Computed values

Formula  Space group  Method  Remark  Electron effective mass [m_0]
tetragonal YCuOTe  P4/nmm  LDA (VWN)  -  1.35
monoclinic Mg2MnI6  C2/m  DFT (LDA)  doubtful  1.26
monoclinic CuAgAl2Br8  C2  DFT-PBEsol  doubtful: it relaxed to a cell whose proportions differ from the given one's by over 8%  0.34
MgLu2GeO6  R3  r2SCAN+D3(BJ)-ATM  -  0.43
tetragonal Tl2SBr5Cl  I4mm  DFT-r2SCAN  -  0.39
Cd5SSe4  I-4m2  SOGGA  -  0.06
tetragonal AlB4P4Sb  I-4  DFT (LDA)  -  0.34
tetragonal Pb4CdS5  I4  DFT-r2SCAN  -  0.23
rhombohedral CsK2InCl6  R-3  DFT-r2SCAN  -  0.79
orthorhombic RuNO2F6  Cmmm  HSE06+D3(BJ)  doubtful  5.94
tetragonal Ag2LiAsSe4  I-4  DFT-r2SCAN  -  0.16
GeSi7C8  P-4m2  DFT-PBEsol  doubtful  0.33
CsPdI3  C2/m  v2-sregTM  doubtful  3.63
rhombohedral Sn2TiSiO6  R3  SCAN+rVV10  -  1.46
tetragonal Ba3GaO4F  I4/mcm  vdW-DF3-opt2  -  0.40
Li2Nb2Se3Te  P3m1  DFT-r2SCAN  doubtful  0.55
Cd2HgZn3S6  P3m1  DFT-r2SCAN  -  0.16
Be4ZnCdSe6  P1  HISS  -  0.36
cubic Hf4Ir4BiSb3  P-43m  DFT-r2SCAN  -  0.14
tetragonal LuNa2GaS4  I-4  MVS  -  0.73
tetragonal AgCuZnTiSe4  I-4  TASK  -  0.86
monoclinic Ga2AlP2N  Cm  DFT-r2SCAN  -  0.16
hexagonal TiSiC2  P63mc  GLLB-SC  -  0.48
monoclinic SrGe2BrCl5  Cm  DFT (LDA)  -  0.72
MgAgAsO4  Cmcm  DFT-PBEsol  -  0.32
orthorhombic YNbO4 (yttrium niobate)  Cmc21  DFT-HSE06  -  1.42
AuCdAlTe3  Cm  DFT-r2SCAN  -  0.07
Sc2InBN4  Pm  SOGGA  -  0.20
rhombohedral CaY2SnO6  R3  LMBJ  -  0.74
trigonal SrCdSbH  P3m1  DFT-HSE06  -  0.24
Zr2TiS3Se3  R3  rVV10  doubtful: the gap is so narrow that the bands may be inverted  0.66
orthorhombic ZrGeS3Se  Cmc21  r2SCAN+rVV10  -  0.60